First-principles data

KZnAs (P-6m2), (11-21) surface by r2SCAN+rVV10 -> surface energy γ 0.63 J m⁻²
InGa2Te3 (No. 12) by r2SCAN+rVV10 -> net magnetic moment μ 0.00 μB per atom
CaCu5 (P6/mmm), (11-21) surface by DFT (r2SCAN) -> work function Φ 3.75 eV
Ba2Lu2O5 (No. 46) by DFT (r2SCAN) -> static dielectric constant κ 15.7
AuCu3-type YIn3 (Pm-3m) by DFT (PBEsol) -> resistivity of a square wire of width 8 nm at 300 K 27.4 uOhm cm
Sc3SnN2 (No. 194) by r2SCAN with the coupling to phonons -> γ (r2SCAN) 3.55 mJ/(mol K²)
KOsSi (P4/nmm) by optB86b-vdW -> density 6.23 g cm⁻³, E_hull (compound itself excluded from the hull) 238 meV atom⁻¹, DOS(E_F) 0.55 per eV per atom
Mg2GaSbO6 (No. 146) by DD-r2SCANH with spin-orbit coupling -> calculated band gap E_g 5.84 eV
KInCr2O8 (No. 148) by DFT (r2SCAN) -> calculated band gap E_g 2.94 eV
Li2BaSiTe4 (No. 121) by phonons at Γ and the response to a field (r2SCAN) -> AMSET input static dielectric constant ε_0 9.6, effective POP energy 22 meV
1:2 ordered perovskite barium zinc tantalum oxide by r2SCAN+rVV10 -> calculated band gap E_g 3.98 eV
Cu11Ta6O26 (No. 2) by r2SCAN+U -> density 7.14 g cm⁻³, E_hull (compound itself excluded from the hull) 117 meV atom⁻¹